Calculated properties

1. one W atom on free-standing monolayer 1H-MoTe2 with two Te vacancies, one in each face and as close as they can be: HSE06+rVV10 on r2SCAN+rVV10 geometries (remark: the same calculation in r2SCAN+rVV10 missed its lab check; the top is a crossing of two electronic states) transition-state energy relative to the isolated atom, for passage through the sheet -5.34 eV, energy difference between the penetration transition state and an adatom on the pristine sheet, positive if the transition state is higher -3.65 eV
2. low-density a-InGaZnO$_{4}$ (ρ = 5.24 g/cm³), Zn atom (bonded to 4 O; 3.88 Å from the defect) at interstitial H (charge -1; as H on metal; nearest metals Zn at 1.6 Å, Zn at 1.8 Å, Zn at 3.3 Å, Ga at 3.4 Å and Ga at 3.7 Å): r²SCAN (remark: not checked against measurements; a learned potential made the glass; usually not the lowest form at this charge; without the cell's charged background, about 0.2 eV higher per unit of positive charge; with the core hole its sign may differ) initial-state Zn 1s core-level binding energy shift relative to the Zn average in the defect-free film -0.34 eV, initial-state contribution to the Zn 1s binding energy shift, referenced to the same atom with no defect present 0.04 eV
3. TiSi$_{2}$ in Fddd, orthorhombic, B replacing Si at a stacking fault with (001) fault plane, fault vector 1/4[110], cell axes ordered b < a < c: PBEsol on r2SCAN geometries (remark: not checked against measurements) segregation energy at the site closest to the fault plane (negative = bound) 0.109 eV, minimum segregation energy among sites near the fault, negative if attractive 0.034 eV
4. clean C(100)-(2×1) surface of diamond, with symmetric dimers, after uptake of 4.0 H atoms/nm², reaction H(g) → H(surface), 1.01 nm² supercell: HSE06//r2SCAN+rVV10 (remark: r2SCAN+rVV10 missed its lab check on metals; r2SCAN+rVV10's magnetism here may be an artefact) cumulative average reaction energy up to this coverage, starting from zero -4.39 eV